Computed values

WC predicts that BC8 C (remark: doubtful: it includes the strain energy of another functional's geometry) has a ΔE relative to C2/m of 510.4 meV atom⁻¹.
r²SCAN+rVV10 gives monoclinic SbSe2 (space group C2/m) (started as C2) (remark: doubtful: it includes the strain energy of another functional's geometry) a ΔE relative to C2/m of 0.49 meV atom⁻¹.
RPA@r²SCAN predicts that alpha-O (space group C2/m) (started as C2/c) (remark: doubtful: the result may have an error that comes from the set-up or the analysis) has a ΔE relative to C2/m of -10.98 meV atom⁻¹.